DFT results

Calculations on Ge3SiO8 (space group No. 12) with rev-vdW-DF2 yield an electron effective mass of 0.28 electron masses.

Calculations on Al5In2P2Sb5 (space group No. 8) with DFT-PBEsol (remark: doubtful) yield an electron effective mass of 0.45 electron masses.

Calculations on GaAl2B2N5 (space group R3m) (on the lattice of InAl2B2N5) with DFT-PBEsol yield an electron effective mass of 0.41 electron masses.

Calculations on Li4RbCsCl6 (space group No. 12) (ε_biax = +1% in the (001) plane) with DFT (LDA) yield an electron effective mass of 0.42 electron masses.